Computed values

## SnHfO<sub>3</sub> (R-3), (0001) biaxial strain, ε = -3%
r2SCAN+rVV10 results
(0001) out-of-plane strain: 2.870 %